DFT results

1. Si(CH3)3(OC(CF3)(CHC(CF3)(O))) adsorbed on Ru(0001): optB88-vdW//rev-vdW-DF2 (remark: the same calculation in rev-vdW-DF2 missed its lab check on binding energies) Gibbs free energy change on adsorption (harmonic) at 200 °C and 10 Pa -1.24 eV, Gibbs free energy change on adsorption (harmonic) at 300 °C and 10 Pa -0.90 eV, Gibbs free energy change on adsorption (harmonic) at 400 °C and 10 Pa -0.56 eV
2. cyclo[C(CH₂)CHCHCHCH](ads) on Rh(111): rev-vdW-DF2 (remark: this method missed its lab check on binding energies) Gibbs free energy change on adsorption (harmonic) at 200 °C and 10 Pa -2.28 eV, Gibbs free energy change on adsorption (harmonic) at 300 °C and 10 Pa -1.99 eV, Gibbs free energy change on adsorption (harmonic) at 400 °C and 10 Pa -1.70 eV
3. H₂/Mo(321): RPBE//rev-vdW-DF2 (remark: the same calculation in rev-vdW-DF2 missed its lab check on binding energies) Gibbs free energy change on adsorption (harmonic) at 200 °C and 10 Pa 0.69 eV, Gibbs free energy change on adsorption (harmonic) at 300 °C and 10 Pa 0.88 eV, Gibbs free energy change on adsorption (harmonic) at 400 °C and 10 Pa 1.08 eV
4. C₂H₄/Ir(211): RPBE//rev-vdW-DF2 (remark: the same calculation in rev-vdW-DF2 missed its lab check on binding energies) Gibbs free energy change on adsorption (harmonic) at 200 °C and 10 Pa -0.11 eV, Gibbs free energy change on adsorption (harmonic) at 300 °C and 10 Pa 0.14 eV, Gibbs free energy change on adsorption (harmonic) at 400 °C and 10 Pa 0.38 eV